At the rev-vdW-DF2 level, GaIn3Te2Se2 (Cm) shows a volume of 31.5 Å³ per atom. According to DFT (PBEsol), AlIr2Ta2Sb (I-42d) has a volume of 18.7 Å³ per atom. According to r²SCAN+rVV10, Co2ZnSn4 (R-3m) has a volume of 18.8 Å³ per atom. At the EAM (force field) level, Ag8Au3 (C2/m) shows a volume of 16.8 Å³ per atom.